(2×1)-reconstructed Si(100) surface with each dimer atom capped by a single H, band of the symmetric C-H stretch of CH3 bonded to Al (2 modes per cell) at the reacting site after the step Si-H* + AlMe3 → Si-AlMe2* + CH4, cell covering 1.2 square nanometres; DFT (PBEsol) (remark: not checked against measurements; the product may have lower forms; rough, from few k-points); infrared intensity (per cell, summed over both in-plane directions) 3.8 km/mol
a-SiO₂ surface at a coverage of 4.1 OH/nm², band of the Si-O stretch of OH bonded to Si (mixed with the motion of the slab's own bonds; the lower in wavenumber of 2 such; one mode per cell) at the reacting site before the step O-H* + O-Hf(C5H5)(NMe2)2* → (O)2Hf(C5H5)(NMe2)* + HNMe2 (earlier: HfCp(NMe2)3 binds at O-H and loses NMe2 as HNMe2), cell covering 1.5 square nanometres; DFT (PBEsol) (remark: not checked against measurements; one small patch, and a learned potential made the glass); infrared intensity (per cell, field normal to the surface) 1.6 km/mol
β-Si₃N₄(0001) covered with NH₂ (6.0 nm⁻²) and NH (6.0 nm⁻²), band of the bend of NH bonded to two Si (the 2nd highest in wavenumber of 4 such; one mode per cell) at the reacting site before the step N-HfCl3* + NH3 → N-HfCl2(NH2)* + HCl (earlier: HfCl4 binds at N-H and loses Cl as HCl), cell covering 1.5 square nanometres; DFT (PBEsol) (remark: not checked against measurements); infrared intensity (per cell, field normal to the surface) 6.5 km/mol